First-principles data

With DFT (r2SCAN), we obtain for an Ru atom dissolved interstitially in amorphous La2Hf2O7 (defect charge +2, energetically preferred site of each cell, arithmetic mean over cells) (remark: this method missed its lab check; a learned potential made the glass) a minimum interatomic distance to Ru of 1.96 Å.